Calculated properties

Task: estimate the r2SCAN ΔSCF result for N on O's site next to Sc on Hf's site in HfZrO4 (space group Pc) (polar orthorhombic phase, Hf and Zr in alternate (001) planes, charge +2, on the O site with 2 Hf at 2.04 to 2.13 Å and 1 Zr at 2.17 Å, atom: Sc with 6 O at 2.01 to 2.25 Å and 1 N at 2.09 Å, part of the defect) (remark: such values missed their lab check, which had only other elements).
Answer: ΔEB(Sc 2p) relative to Sc_Hf (q = -1) -0.34 eV, initial-state component of the Sc 2p XPS chemical shift, referenced to scandium substituting for hafnium in the -1 charge state -0.31 eV and Sc 2p XPS shift due to final-state effects (referenced to scandium substituting for hafnium in the -1 charge state) -0.03 eV

Q: What does r2SCAN ΔSCF give for the vacancy–Mg complex (VO–MgSc) in cubic Sc2O3 (space group No. 206) (charge +1, on the Sc site with 6 O at 2.08 to 2.16 Å, atom: Sc with 5 O at 1.97 to 2.10 Å, 2.3 Å from the defect) (remark: such values missed their lab check, which had only other elements)?
A: The Sc 2p binding energy shift with respect to the corresponding site in the pristine bulk is 0.17 eV, the Sc 2p core-level binding energy shift relative to the average over Sc sites in the perfect crystal is 0.25 eV, the initial-state term of ΔEB(Sc 2p) (defective minus perfect crystal, same site) is 0.22 eV and the ΔEB(Sc 2p) due to final-state effects (vs. the same site in the pristine host) is -0.05 eV.

Q: What does PBEsol ΔSCF on r2SCAN geometries give for the Sc–S complex (ScAl–SN) in wurtzite AlN (space group No. 186) (charge +1, atom: Sc with 4 N at 2.02 to 2.38 Å and 1 S at 2.42 Å, part of the defect) (remark: such values missed their lab check, which had only other elements)?
A: The ΔEB(Sc 2p) relative to Sc_Al (q = 0) is 0.32 eV.

Q: What does HSE06 ΔSCF on r2SCAN geometries give for the vacancy–Sc complex (VGa–ScGa) in hexagonal GaN (charge -3, atom: Sc with 4 N at 1.93 to 2.18 Å, part of the defect) (remark: such values missed their lab check, which had only other elements)?
A: The ΔEB(Sc 2p) relative to Sc_Ga (q = 0) is -1.64 eV.